First-principles data

[PBEsol] V₃Mo₂Sn (Cmmm, orthorhombic): formation energy = -0.08 eV/atom